{"compound": "amorphous SiO₂ film surface with an areal OH density of 4.1/nm²", "system": "HfCl4 adsorbed on a full inhibitor layer of pivalic acid (bound by tBuCOOH + OH* → C5H9O2* + H2O; 2.8 per nm²), less one molecule per cell,, cell footprint 1.45 nm²", "method": "ωB97M-V//r²SCAN+rVV10", "remark": "not checked against measurements; one patch of a glass that a learned potential made; the slab has a lower form", "molecular adsorption energy, E(surface + molecule) − E(surface) − E(molecule) [eV]": -1.28}
{"compound": "amorphous Si3N4 with 4.3 NH2 and 4.3 NH per nm²", "system": "1-octanethiol adsorbed, 2.33 nm² cell", "method": "optB88-vdW//r²SCAN+rVV10", "remark": "not checked against measurements; one patch of a glass that a learned potential made; the slab has a lower form", "molecular adsorption energy, E(surface + molecule) − E(surface) − E(molecule) [eV]": -1.23}
{"compound": "clean tungsten (110) surface", "system": "(diethylamino)trimethylsilane adsorbed, cell footprint 1.13 nm²", "method": "r²SCAN+rVV10", "molecular adsorption energy, E(surface + molecule) − E(surface) − E(molecule) [eV]": -1.18}